Calculated properties

With r2SCAN+SOC, we obtain for cubic InFeRuTa (F4̄3m, No. 216) a D(E) averaged from about 0.2 eV below to about 0.2 eV above EF of 0.149 states/eV per atom.
With r2SCAN+SOC, we obtain for hcp Ni (P63/mmc) (+0.75% shear strain between [0001] and [1-100]) a D(E) averaged from about 0.2 eV below to about 0.2 eV above EF of 1.513 states/eV per atom, a highest spin magnetic moment among all atomic sites of 0.718 Bohr magnetons and a largest orbital moment magnitude on any atom of 0.053 Bohr magnetons. As measured, unstrained Ni (fcc, Fm-3m) has an ordered moment of 0.6 μB (for Ni, 0 K, neutron diffraction).
With r2SCAN, we obtain for TaRu2In (Fm-3m) (+6.75% shear strain between [110] and [001]) (remark: doubtful: the average over energy may be far from the value at the Fermi level itself, and can even change the other way) a D(E) averaged from about 0.2 eV below to about 0.2 eV above EF of 0.101 states/eV per atom.
Calculations on orthorhombic LiO₃ (Imm2, No. 44) (+1.2% shear deformation between [010] and [100]) with vdW-DF-cx yield a D(E) averaged from about 0.2 eV below to about 0.2 eV above EF of 0.200 states/eV per atom, a mean magnitude of the group velocity on the Fermi surface of 3.374 10⁵ m/s, a strain-induced change in total energy of 0.133 meV atom⁻¹ and a shearing stress (τ) of 0.369 GPa.
Calculations on tetragonal Ni₂CoFe₅ (I4/mmm, No. 139) (biaxial ε∥ = +1%, (001) plane) with r2SCAN yield a D(E) averaged from about 0.2 eV below to about 0.2 eV above EF of 0.566 states/eV per atom, a spin polarization near the Fermi level of -53.89 % and a highest spin magnetic moment among all atomic sites of 2.845 Bohr magnetons.
With HSE06+D3(BJ), we obtain for hexagonal Sb₂Te (uniaxially strained by -1.5% along [112̄0]) a D(E) averaged from about 0.2 eV below to about 0.2 eV above EF of 0.080 states/eV per atom, a strain-induced change in total energy of 1.182 meV atom⁻¹ and a σ_uniaxial (tensile > 0) of -0.809 GPa.
With PBEsol, we obtain for Ba2In7Sn (P-4m2) (-1.5% uniaxial strain along [110]) (remark: doubtful) a D(E) averaged from about 0.2 eV below to about 0.2 eV above EF of 0.284 states/eV per atom.
Calculations on tetragonal LaTeSe₂O (P4/nmm, No. 129) ((001) in-plane biaxial strain of +2.25%, no out-of-plane cell relaxation) with HSE06 yield a D(E) averaged from about 0.2 eV below to about 0.2 eV above EF of 0.138 states/eV per atom.
With r2SCAN+SOC, we obtain for orthorhombic AuAg (Pmma, No. 51) a D(E) averaged from about 0.2 eV below to about 0.2 eV above EF of 0.269 states/eV per atom.
With PBEsol+U, we obtain for infinite-layer NiGdO₂ a D(E) averaged from about 0.2 eV below to about 0.2 eV above EF of 0.313 states/eV per atom, a mean magnitude of the group velocity on the Fermi surface of 5.014 10⁵ m/s, a spin polarization near the Fermi level of 1.69 % and a highest spin magnetic moment among all atomic sites of 6.874 Bohr magnetons.
With HSE06, we obtain for hexagonal ZnAuPt₂Ba₄ (P6̄m2, No. 187) (biaxial ε∥ = +0.8%, (112̄0) plane) a D(E) averaged from about 0.2 eV below to about 0.2 eV above EF of 0.554 states/eV per atom.
Calculations on cubic PbHf₃ (Pm3̄n, No. 223) with SOGGA yield a D(E) averaged from about 0.2 eV below to about 0.2 eV above EF of 1.201 states/eV per atom.
With WC, we obtain for tetragonal Pd₂RhFe (P4/mmm, No. 123) a D(E) averaged from about 0.2 eV below to about 0.2 eV above EF of 0.902 states/eV per atom, a mean magnitude of the group velocity on the Fermi surface of 3.401 10⁵ m/s, a spin polarization near the Fermi level of -4.06 % and a highest spin magnetic moment among all atomic sites of 3.209 Bohr magnetons.
Calculations on orthorhombic Ag₂PdSe (Cmcm, No. 63) (biaxial ε∥ = -2.25%, (001) plane) with LDA yield a D(E) averaged from about 0.2 eV below to about 0.2 eV above EF of 0.139 states/eV per atom.
With r2SCAN, we obtain for monoclinic ZnIn₂SiO₄ (C2/m, No. 12) (biaxial ε∥ = +4.5%, (001) plane) a D(E) averaged from about 0.2 eV below to about 0.2 eV above EF of 0.036 states/eV per atom, a strain-induced change in total energy of 46.57 meV atom⁻¹ and an average in-plane stress (σxx + σyy)/2 (tensile > 0) of 12.58 GPa.
Calculations on TiSb3P (Pm) (+2% uniaxial strain along [010]) with PBEsol yield a D(E) averaged from about 0.2 eV below to about 0.2 eV above EF of 0.703 states/eV per atom and a σ_uniaxial (tensile > 0) of 1.568 GPa.
Calculations on B2 PuSe with optB86b-vdW (remark: doubtful: the average over energy may be far from the value at the Fermi level itself, and can even change the other way) yield a D(E) averaged from about 0.2 eV below to about 0.2 eV above EF of 1.694 states/eV per atom and a mean magnitude of the group velocity on the Fermi surface of 1.048 10⁵ m/s.
Calculations on tetragonal V₇Ta (I4/mmm, No. 139) with r2SCAN+SOC yield a D(E) averaged from about 0.2 eV below to about 0.2 eV above EF of 1.664 states/eV per atom.
With PBEsol+SOC, we obtain for MnPtFe6 (P-6m2) a D(E) averaged from about 0.2 eV below to about 0.2 eV above EF of 1.276 states/eV per atom, a highest spin magnetic moment among all atomic sites of 3.319 Bohr magnetons and a largest orbital moment magnitude on any atom of 0.079 Bohr magnetons.
Calculations on WO3 (P6/mmm) (on the lattice of UO3) with r2SCAN+rVV10 yield a D(E) averaged from about 0.2 eV below to about 0.2 eV above EF of 0.129 states/eV per atom.
With rSCAN, we obtain for trigonal MoLi₂F₆ (P312, No. 149) ((0001) in-plane biaxial strain of -1.5%, no out-of-plane cell relaxation) a D(E) averaged from about 0.2 eV below to about 0.2 eV above EF of 0.812 states/eV per atom, a spin polarization near the Fermi level of 100 % and a highest spin magnetic moment among all atomic sites of 1.718 Bohr magnetons.
With PBEsol, we obtain for Ti2PdAuGa4 (Amm2) (on the lattice of Sc2PdAuGa4) a D(E) averaged from about 0.2 eV below to about 0.2 eV above EF of 0.747 states/eV per atom.
Calculations on tetragonal InPd₅La₄ (P4/mmm, No. 123) with r2SCAN yield a D(E) averaged from about 0.2 eV below to about 0.2 eV above EF of 0.695 states/eV per atom, a Voigt–Reuss–Hill shear modulus of 16.33 GPa, a Hill-averaged Young's modulus of 45.80 GPa, a C11 of 97.38 GPa, a C12 of 61.71 GPa and a C13 of 66.93 GPa.
With r2SCAN, we obtain for monoclinic W₂S₃ (P2₁/m, No. 11) (biaxial ε∥ = +1%, (001) plane) a D(E) averaged from about 0.2 eV below to about 0.2 eV above EF of 0.292 states/eV per atom, a strain-induced change in total energy of 2.247 meV atom⁻¹ and an average in-plane stress (σxx + σyy)/2 (tensile > 0) of 2.272 GPa.
Calculations on tetragonal AlWGe (I4mm, No. 107) with r2SCAN yield a D(E) averaged from about 0.2 eV below to about 0.2 eV above EF of 0.431 states/eV per atom and a mean magnitude of the group velocity on the Fermi surface of 4.084 10⁵ m/s.
With WC, we obtain for trigonal Ni₂PtCo₃ (P3m1, No. 156) a D(E) averaged from about 0.2 eV below to about 0.2 eV above EF of 1.069 states/eV per atom, a spin polarization near the Fermi level of -69.57 % and a highest spin magnetic moment among all atomic sites of 1.791 Bohr magnetons.
With PBEsol, we obtain for tetragonal Al₄IrCeGe₂ (P4/mmm, No. 123) (remark: doubtful: the average over energy may be far from the value at the Fermi level itself, and can even change the other way) a D(E) averaged from about 0.2 eV below to about 0.2 eV above EF of 1.136 states/eV per atom.
With PBEsol, we obtain for tetragonal Al₆Cu (I4/mmm, No. 139) (biaxial ε∥ = -1.5%, (001) plane) a D(E) averaged from about 0.2 eV below to about 0.2 eV above EF of 0.364 states/eV per atom, a strain-induced change in total energy of 2.723 meV atom⁻¹ and an average in-plane stress (σxx + σyy)/2 (tensile > 0) of -2.032 GPa.
Calculations on hexagonal SiP (P6₃mc, No. 186) with rev-vdW-DF2 yield a D(E) averaged from about 0.2 eV below to about 0.2 eV above EF of 0.284 states/eV per atom, a mean magnitude of the group velocity on the Fermi surface of 7.811 10⁵ m/s and a total-energy difference E − E_Cmc21 of 195.5 meV atom⁻¹.
Calculations on TaNi7 (C2/m) with r2SCAN yield a D(E) averaged from about 0.2 eV below to about 0.2 eV above EF of 0.955 states/eV per atom, a spin polarization near the Fermi level of -52.50 % and a highest spin magnetic moment among all atomic sites of 0.677 Bohr magnetons.
With vdW-DF3-opt1, we obtain for tetragonal AlGaRh₄Sc₂ (P4/mmm, No. 123) a D(E) averaged from about 0.2 eV below to about 0.2 eV above EF of 0.141 states/eV per atom.
With LAK, we obtain for delta-AuSn (P63/mmc) (+1% biaxial strain in the (0001) plane) a D(E) averaged from about 0.2 eV below to about 0.2 eV above EF of 0.332 states/eV per atom, a mean magnitude of the group velocity on the Fermi surface of 11.86 10⁵ m/s, a strain-induced change in total energy of 1.301 meV atom⁻¹ and an average in-plane stress (σxx + σyy)/2 (tensile > 0) of 0.841 GPa.